First-principles data

| Crystal | Symmetry | Method | Theoretical density [g/cm^3] | Energy relative to the most stable decomposition products [meV per atom] | E$_{coh}$ [eV atom⁻¹] | Fermi-level density of states [per eV per atom] |
|---|---|---|---|---|---|---|
| V5Ge | Cmmm | r2SCAN | 6.80 | 49 | 4.76 | 0.73 |